Q: What does transition-state theory on r²SCAN+rVV10 give for the reaction Hf(MeCp)2Me(OMe) → C14H19HfO* + H* (by C-H scission; Hf(MeCp)2Me(OMe) = methoxo(methyl)bis(methylcyclopentadienyl)hafnium) at a full inhibitor layer of bis(dimethylamino)dimethylsilane (bound by SiMe2(NMe2)2 → SiC6H17N2* + ½ H2; 1.9 per nm²), less one molecule per cell, on bare ruthenium(0001) (1.57 nm² cell, gas at 10 Pa) (remark: not checked against measurements; with estimated vibrations)?
A: The activation energy for reaction out of the adsorbed state from the Arrhenius equation at 250 °C is 0.52 eV, the log10 of the prefactor of the reaction from the adsorbed state in s⁻¹ at 250 °C is 13.1, the decadic logarithm of the rate coefficient in s⁻¹ for reaction out of the adsorbed state at 250 °C is 8.1, the common logarithm of the rate coefficient for the reverse process (per second) at 250 °C is 5.4 and the log10 of the reaction probability per impingement at T = 250 °C is 0.0.

Task: estimate the RPBE//rev-vdW-DF2 result for CH4 adsorbed on Ni(111) (remark: the same calculation in rev-vdW-DF2 missed its lab check).
Answer: adsorption energy, with more negative values meaning stronger binding 0.08 eV

Task: estimate the ωB97M-V//ωB97X-D3(BJ) result for the gas-phase dissociation InH3(NMe3)⁻ (in loosely held pieces) → InH3⁻ + NMe3 (remark: not checked against measurements; the ion is at best metastable; a dipole-bound anion wouldn't show in this basis).
Answer: ΔE_diss(0 K) 0.16 eV

Q: What does r²SCAN+rVV10 give for the etch step (*Ge)(*GeH)2GeF + HF(g) + NH3(g) → (*Ge)(*GeH)GeF2 + *GeH2 + NH3(g) (HF breaking the Ge-Ge chain bond, with NH3 as the proton's relay) on H-Ge(110) surface with each top Ge atom singly terminated (1.36 nm² cell)?
A: The lower bound on the imaginary frequency of the transition state is 582 cm^-1.

Q: What does rev-vdW-DF2//r²SCAN+rVV10 give for MgCp2 adsorbed on bare β-Ga2O3(010) (coverage 0.73 per nm², intact) (remark: not checked against measurements; partly dissociated, with a bond stretched by over 18%; the surface is metastable, as it has a lower form)?
A: The Ead (negative values indicate attraction to the surface) is -2.97 eV.

Task: estimate the ωB97M(2)//PBE0-D3(BJ) result for the gas-phase reaction W(O)Et4 → W(O)Et3 + Et.
Answer: bond dissociation enthalpy at 298 K 193.1 kJ/mol

Q: What does PBEsol ΔSCF on r²SCAN+rVV10 geometries give for an O atom (bonded to C and Ti) of intact adsorbed Ti(OiPr)4 on clean (0001) face of Al2O3 in the alpha phase (coverage 0.73 per nm²) (remark: its lab check passed, but had no case like this)?
A: The O 1s core-level binding energy (CLBE, from the surface's pre-adsorption vacuum level, aligned to one measured peak) is 536.36 eV and the XPS chemical shift of O 1s from the substrate component is 0.89 eV.

Q: What does r²SCAN give for an In atom (neighbours O at 2.06, 2.15, 2.17, 2.18, 2.42 and 2.50 Å; nearest metal In at 3.11 Å; 3.95 Å from the defect) at an O vacancy (charge +1; the missing O was bonded to 2 In, 1 Ga and 1 Zn; nearest metals Ga at 1.5 Å, Zn at 2.0 Å, In at 2.1 Å, In at 2.6 Å and Zn at 3.3 Å) in amorphous InGaZnO4 (cooled at 3 K/ps) (remark: not checked against measurements; a learned potential made the glass; this method's Ga and In couplings were 30 to 70% too small in two measured radicals; the isotropic part lacks core polarization; this form is never the stable one in HSE06)?
A: The Fermi contact term for ¹¹⁵In is 104 MHz, the principal ¹¹⁵In hyperfine coupling constant of least magnitude is 100 MHz, the ¹¹⁵In hyperfine interaction along the principal axis of second-strongest coupling is 101 MHz and the largest-magnitude eigenvalue of the In-115 hyperfine matrix is 111 MHz.